According to r2SCAN, the (100) surface of CsRbO2 in Imm2 (10.5 Å film) has an E_vac − E_VBM of 2.06 eV.
At the PBEsol level, PrYAl4 in F-43m, no. 216 shows a density of states within about 0.4 eV of the Fermi energy of 1.585 states/eV per atom, an electron spin polarization in an energy window around E_F of 63.87 % and a largest local spin magnetic moment μ_spin of 2.091 Bohr magnetons.
At the HSE06 level, the (110) facet of coloradoite (HgTe) (11.5 Å slab) shows an E_vac − E_VBM of 5.24 eV. In experiments on HgTe (F-43m), the ionisation energy is 5.5 eV (photoelectric threshold).
According to PBEsol, Al6P5As in P-4m2, no. 115 has a lattice parameter a of 3.892 Å and a unit cell dimension c of 16.50 Å.
According to LDA, the (11-20) facet of NiTeSe in P3m1, no. 156 (7.4 Å slab) (remark: doubtful: it includes the strain energy of another functional's geometry) has a surface energy γ of 1.00 J m⁻².
According to r2SCAN, Zr2TiNb3 in P-6m2, no. 187 (remark: doubtful: the cell and its end members may not have kept one structure) has an energy relative to the composition-weighted average of ZrTi2 and ZrNb2 in their P-6m2 forms of 20.45 meV atom⁻¹.
According to PBE+D3, the (001) facet of BeO in P4_2/mnm, no. 136 (4.0 Å slab) has an electron affinity χ of 1.90 eV. As measured, BeO (P63mc) has an electron affinity of 1.5 eV.
According to PBE, the (001) facet of SnC in Fm-3m, no. 225 (4.7 Å slab) (remark: doubtful) has a density of states within about 0.2 eV of the Fermi energy of 0.655 states/eV per atom.
At the HSE06@PBE level, Si in R-3m (under -2% of biaxial strain in the (111) plane) shows a computed largest energy gap near the Fermi level of 0.955 eV and a computed energy separation between the highest filled and lowest empty states of 0.955 eV. As measured, unstrained Si (α) has a band gap of 1.1 eV.
At the MACE-MPA-0+D3(BJ) (machine-learned potential) level, Mg2Zn5CdO8 in Pm, no. 6 shows an incompressibility of 125 GPa.
At the BLYP+D3 level, the point defect V(Mg)^{×} in spinel Mg2GeO4 (supercell size: 28 atoms) shows a net spin magnetisation per cell of 2 Bohr magnetons and a largest local spin magnetic moment μ_spin of 0.338 Bohr magnetons.
At the PET-OMat-S (machine-learned potential) level, the (100) facet of RuNi2Al3 in Cmmm, no. 65 (6.1 Å slab) shows a surface energy γ of 1.83 J m⁻².